The (010) surface of Ba2SeTe (Pmmn) (16.9 Å film) was studied in SCAN+rVV10, where its ionization energy equals 4.4 eV.

A (100)-cut slab of CuAsSe2 (about 8 Å thick, orientation given in the ordered crystal's axes, with antimony in place of the outermost arsenic) was studied in MS0, where its ionization energy equals 4.7 eV.

A (010)-oriented surface of Ba2RuO2Se2 (No. 12) (8.0 Å thick layer) was studied in HSE12s, where its ionization energy equals 3.9 eV.

A neutral Te vacancy (next to 3 Pb) in a sheet of PbZnTe2 (36-atom cell) was studied in HISS (remark: doubtful), where its ionization energy equals 5.5 eV.

Within HSEsol, a (010)-oriented surface of rubidium cadmium oxide (Rb2CdO2) (No. 60) (9.5 Å thick layer) is found to have an ionization energy of 3.7 eV.

Within hybrid DFT (HSE06), a (100)-oriented surface of magnesium silver aluminum selenide (Mg2AgAlSe4) (No. 121) (11.9 Å thick layer) is found to have an ionization energy of 6.5 eV.

Within EV93, a (11-20)-oriented surface of zinc hafnium nitride (ZnHfN2) (No. 166) (13.2 Å thick layer) is found to have an ionization energy of 3.7 eV.

A two-dimensional crystal of FeWO4Cl (No. 129) (1-layer-thick film) was studied in TASK (remark: not the ground state), where its ionization energy equals 8.8 eV.

Within DFT (r2SCAN), a (010)-oriented surface of Ga2BP3 (No. 8) (10.9 Å thick layer) is found to have an ionization energy of 5.4 eV.

A (11-20)-oriented surface of Ba2TlPCl2 (No. 187) (8.9 Å thick layer) was studied in DFT (PBEsol), where its ionization energy equals 2.9 eV.

A (100)-oriented surface of K3OBr (No. 127) (10.9 Å thick layer) was studied in DFT (r2SCAN), where its ionization energy equals 1.5 eV.

A (001)-cut slab of zirconium disulfide (thickness ≈ 13 Å) was studied in DFT (LDA), where its ionization energy equals 6.0 eV.

A (001)-oriented surface of sodium molybdenum fluoride (NaMoF6) (No. 225) (4.2 Å thick layer) was studied in hybrid DFT (HSE06) (remark: doubtful: this k-mesh is coarse for a metal), where its ionization energy equals 7.4 eV.

A (001)-oriented surface of ordered PbS0.4Se0.6 (No. 71) (10.6 Å thick layer) was studied in DFT (r2SCAN), where its ionization energy equals 4.4 eV.

A (010)-oriented surface of LuH2O2Cl (No. 11) (5.2 Å thick layer) was studied in r2SCAN+D3(BJ)+SOC, where its ionization energy equals 7.6 eV.

Within DFT (r2SCAN), a (11-20)-oriented surface of MgPbSSe (No. 187) (5.9 Å thick layer) is found to have an ionization energy of 5.1 eV.

Within DFT (LDA), a (100)-oriented surface of potassium sodium niobium selenide (K2NaNbSe4) (No. 121) (12.0 Å thick layer) is found to have an ionization energy of 5.8 eV.

A (001)-oriented surface of gold aluminum sulfide (AuAlS2) (No. 15) (14.6 Å thick layer) was studied in DFT (r2SCAN), where its ionization energy equals 5.7 eV.

A two-dimensional crystal of vanadium diselenide was studied in HLE16, where its ionization energy equals 7.2 eV.

Within r2SCAN+rVV10, a (001)-oriented surface of VSi2O6 (No. 15) (5.0 Å thick layer) is found to have an ionization energy of 6.0 eV.

Within mTASK, a Te dopant on a S site (Te_{S}) (site 2 of 2) in a sheet of ZrS2I2 (site fraction 1/12) is found to have an ionization energy of 6.2 eV.

A (001)-oriented surface of LiGaSi2O6 (No. 15) (7.4 Å thick layer) was studied in HISS, where its ionization energy equals 8.0 eV.

Within DFT (r2SCAN), a (001)-oriented surface of CuPbAsO4 (No. 2) (15.0 Å thick layer) is found to have an ionization energy of 6.4 eV.

The (001) surface of Sr2VN3 (C2/c) (18.3 Å film) was studied in hybrid DFT (HSE06), where its ionization energy equals 4.4 eV.